{"formula": "Sc3MgRu2", "sg": "P4/mmm", "xc": "r2SCAN + spin-orbit coupling + Boltzmann transport", "remark": "the same calculation in r2SCAN missed its lab check", "ρa(373 K), phonon-limited [micro-ohm cm]": 17.1, "ρc(373 K), phonon-limited [micro-ohm cm]": 14.0, "orientationally averaged phonon-limited resistivity at 373 K [micro-ohm cm]": 15.9}
{"formula": "AlB2-type TaB2", "sg": "P6/mmm", "xc": "r2SCAN + Boltzmann transport", "remark": "this method missed its lab check", "ρa(373 K), phonon-limited [micro-ohm cm]": 15.5, "ρc(373 K), phonon-limited [micro-ohm cm]": 15.1, "orientationally averaged phonon-limited resistivity at 373 K [micro-ohm cm]": 15.4}